Formula	Space group	Case	Theory	Remark	Result
wurtzite GaN	-	Cd_Ga-Mn_Ga pair, charge 0, spin 3/2, about Cs symmetry, nucleus: Ga with 4 N at 1.89 to 2.01 Å, 3.24 Å from the atom with the most spin, mean of 2 alike	DD-PBE0 on HSE06 geometries	-	⁶⁹Ga quadrupole coupling constant 17.4 MHz; Voronoi spin population of the atom 0.010 electrons
beta-Ga2O3	-	Ti_Ga-Zn_Ga pair, charge +1, spin 1/2, on the Ga site with 4 O at a mean 1.84 Å and the Ga site with 6 O at a mean 2.00 Å, about C1 symmetry, nucleus: Ga with 4 O at 1.82 to 1.87 Å, 3.24 Å from the atom with the most spin	PBEsol on HSE06 geometries	the sign means little, as η is near 1	⁶⁹Ga quadrupole coupling constant 17.9 MHz
ordered Hf0.5Zr0.5O2	Pc, No. 7	Ga_Hf-Y_Hf pair, polar orthorhombic phase, Hf and Zr in alternate (001) planes, charge -1, spin 1/2, about C1 symmetry, nucleus: Ga with 6 O at 1.95 to 2.10 Å, part of the defect, 1.95 Å from the atom with the most spin	r²SCAN on HSE06 geometries	a lower, rearranged state exists; the sign means little, as η is near 1	⁶⁹Ga quadrupole coupling constant -13.8 MHz
monoclinic ZrO2	P21/c	F on O's site next to Ga on Zr's site, charge -1, spin 1/2, on the O site with 3 Zr at a mean 2.09 Å, about C1 symmetry, nucleus: Ga with 3 O at 1.92 to 2.07 Å, part of the defect and with the most spin	r²SCAN on HSE06 geometries	this charge is never the stable one	⁶⁹Ga quadrupole coupling constant -22.7 MHz; Voronoi spin population of the atom 0.474 electrons